Calculated properties

[TASK] near-interfacial V_O in an amorphous La2O3/SiO2 bilayer, both layers amorphous, 5.8 Å into the amorphous SiO2 from interface 2, at a site bonded to 2 Si (remark: one site in one model; a metastable level in HSE06; includes a wider rearrangement of the stack; not converged with the cell's size; an unsure charge correction; the same calculation in HSE06 missed its lab check): transition level above valence band of amorphous La2O3 (+2/+1) = 4.23 eV